First-principles data

Formula & Space group & Functional & Lowest zone-center optical phonon frequency (negative if imaginary) [cm^-1] \\
\hline
HfNbAlC & P-3m1 & GGA-PBE & 66.65 \\
WGeSi & I4mm & PET-OMat-S (machine-learned potential) & 173.2 \\
W2MoGe2Si4 & Imm2 & SevenNet-l3i5 (machine-learned potential) & 106.2 \\
InGa2Sb3 & P3m1 & GGA-PBEsol & 32.48 \\